Calculated properties

Al5Ni2CoRu2 in P4mm, tetragonal by hybrid DFT (HSE06) (remark: doubtful: it includes the strain energy of another functional's geometry) → formation energy -0.75 eV/atom
Cs2AgPbBrCl5 in I4 by rev-vdW-DF2 (remark: doubtful: it includes the strain energy of another functional's geometry) → formation energy -1.45 eV/atom